DFT results

r²SCAN+U gives gamma-V2LiO5 a Curie Weiss temperature of -7.2 K.